DFT results

HfTiZnIn [No. 99], (001) biaxial strain, ε = +1.2%
functional: PET-OMAD-S (machine-learned potential)
total energy per atom referenced to zero strain: 1.706 meV atom⁻¹
avg. in-plane stress (+ = tension): 1.216 GPa

LiSb3O4Cl2 [No. 38], (100) biaxial strain, ε = +2%
functional: MACE-MPA-0 (machine-learned potential)
volume: 18 A^3/atom

TlSiP [No. 160]
functional: DFT-PBEsol
K0: 63 GPa

TaNbPt2Au8 [C2/m]
functional: DFT (r2SCAN)
calculated bandgap: 0.0 eV